When the reaction Zr(N(CH3)2)(Cp)* → Zr(Cp)* + N(CH3)2* on Si-terminated ZrSi2(021) (axes c < a < b) is calculated with harmonic transition-state theory on RPBE//rev-vdW-DF2, the log10 of the rate constant of the forward reaction in s⁻¹ at 200 °C is 13.0, the log10 of the rate constant of the forward reaction in s⁻¹ at 300 °C is 13.1, the log10 of the rate constant of the forward reaction in s⁻¹ at 400 °C is 13.1 and the log10 of the reverse reaction rate per site in s⁻¹ at unit coverages and 300 °C is 5.0.

When dissociative ionization of gas-phase WF5Cl by electron impact to give WF4Cl⁺ + F + 2e⁻ is calculated with CCSD(T)//ωB97X-D3(BJ) (remark: not checked against measurements; some of this molecule's thresholds have a large triples correction), the thermochemical threshold Eth(0 K) is 13.53 eV.

When Mo2Zr Laves phase (r2SCAN structure) is calculated with PBEsol + Boltzmann transport with a constant relaxation time (remark: the same calculation in r2SCAN missed its lab check on Hall coefficients for a constant mean free path), the ordinary RH (295 K, B → 0) is 1.25 ×10⁻¹⁰ m³/C.

When wurtzite AlN with Mg on 12.5% of the cation sites and Ge on 12.5% of the cation sites (stress-free, one quasi-random Al36Mg6Ge6N48 cell) is calculated with DFT-LDA (remark: the same calculation in r2SCAN+rVV10 missed its lab check), the electronic dielectric constant in the basal plane is 4.66 and the ε∞,∥ is 4.90.

When α-cristobalite SiO2(101) with 4.9 Si-H per nm² is calculated with HSE06 ΔSCF on r²SCAN+rVV10 geometries (remark: its lab check passed, but had no case like this), the Si 2p3/2 binding energy (interior line, about 3 Å deep, referenced to the vacuum level, calibrated to one measured line) is 108.35 eV and the O 1s binding energy (interior line, about 3 Å deep, referenced to the vacuum level, calibrated to one measured line) is 537.63 eV.

We ran ωB97X-D3(BJ) on gaseous Ta(OMe)3 (name: trimethoxotantalum) and found that its Hirshfeld atomic charge of Ta is 0.39 e and its net charge of each methoxo ligand from Hirshfeld analysis is -0.13 e.

We ran r²SCAN on r²SCAN+rVV10 geometries on one Ar atom in amorphous SiO2 containing one OH for every six silicon atoms (simulated as Si36O75H6) (at one cell's lowest site, centred 3.38 Å from the nearest atom of the undisturbed glass, closest contact Ar to O 3.40 Å) (remark: not checked against measurements; the glass is a bond-switching model) and found that its binding energy of the dissolved species in the host (free gas as zero, negative if bound) is -0.10 eV.

We ran transition-state theory on r²SCAN+rVV10 on the reaction SnH3* → SnH* + H2(g) (elimination from an adsorbed fragment; the group's H leaves with one of its own H atoms) at two bonded surface atoms (Ge-SnH3 and Ge-H) on otherwise H-covered Ge(110) (1.36 nm² cell) (remark: not checked against measurements; a higher saddle may lie on the way; the surface rearranged as it relaxed) and found that its log10 k (k in s⁻¹) at 300 °C is 0.8, its log10 k (k in s⁻¹) at 400 °C is 2.6 and its log10 k (k in s⁻¹) at 500 °C is 4.0.

When C on Y's site in rhombohedral YOF in R-3m is calculated with r²SCAN, the distance between C and its nearest neighbor O in the -3 charge state is 1.27 Å and the carbon displacement from the lattice site in the -3 charge state is 1.94 Å.

We ran B2GP-PLYP-D3(BJ)//ωB97X-D3(BJ) on the gas-phase dissociative ionization e⁻ + VOCl → VO + Cl⁺ + 2 e⁻ (remark: not checked against measurements) and found that its thermochemical threshold Eth(0 K) is 17.32 eV.

When an O atom (bonded to 3 In and 1 Ga; 2.68 Å from the defect) at an O vacancy (charge +2; the missing O was bonded to 2 In, 1 Ga and 1 Zn; nearest metals Ga at 2.2 Å, In at 2.3 Å, In at 2.6 Å, Zn at 3.7 Å and Zn at 3.7 Å) in InGaZnO4 (amorphous, low density, 5.53 g/cm³) is calculated with HSE06 on r²SCAN geometries (remark: such values missed their lab check; a learned potential made the glass; includes a lasting rearrangement of the glass), the electric quadrupole coupling constant C_Q of the O-17 nucleus is -3.13 MHz.

When the Te–La pair (neutral atoms, isolated) (lowest electronic state found, spin-unrestricted) is calculated with scalar-relativistic PBE0 (remark: unlike r2SCAN's), the Nα − Nβ at R = 1.3 Å is 1 and the Nα − Nβ at R = 1.8 Å is 1.

We ran rev-vdW-DF2 on the reaction TiSi2(s) + SiH3N(CH3)2(g) → 2 SiC(s) + TiN(s) + Si(s) + 9/2 H2(g) (remark: not checked against measurements) and found that its electronic contribution to the reaction energy is -2.28 eV, its free energy change of the reaction at 200 °C, 1 bar of each gas is -4.56 eV, its free energy change of the reaction at 300 °C, 1 bar of each gas is -4.89 eV and its free energy change of the reaction at 400 °C, 1 bar of each gas is -5.23 eV.

When the amorphous phase of Zr4Al3 (melt-quenched) is calculated with r²SCAN on PBEsol geometries (remark: a learned potential made the glass), the density of states at the Fermi energy N(EF) is 0.75 states/(eV atom) and the energy above the P6/mmm crystal is 0.233 eV/atom.

We ran r²SCAN molecular dynamics on the recoil ejection of F from the surface of Si(100)-(2×1) surface with one OH and one H per dimer (all OH on one side of the dimer row) after substitution of F for OH at 2.5 sites/nm² (kick along the outward normal to the F atom, which has 1 F-Si bond to the surface and lies 0.60 Å below the highest atom, 1.18 nm² cell at 0 K, one trajectory after a recoil of 6.895 eV) and found that its F kinetic energy perpendicular to the surface at 6.72 fs is 5.32 eV, its F kinetic energy perpendicular to the surface at 14.71 fs is 3.50 eV, its F kinetic energy perpendicular to the surface at 23.71 fs is 2.30 eV, its F kinetic energy perpendicular to the surface at 34.21 fs is 1.61 eV, its F kinetic energy perpendicular to the surface at 47.71 fs is 1.19 eV and its F kinetic energy perpendicular to the surface at 62.71 fs is 1.00 eV.

When one F atom replacing one O atom in amorphous In-Ga-Zn oxide (In:Ga:Zn atomic ratio 2:3:1) (at an O site originally bonded to Ga at 1.85 Å, Ga at 2.02 Å, In at 2.09 Å) is calculated with r²SCAN (remark: a learned potential made the glass; not checked against measurements; one site in one model; in a larger cell the conduction band may take its electrons), the (1+/1-) CTL below the CBM is -1.38 eV.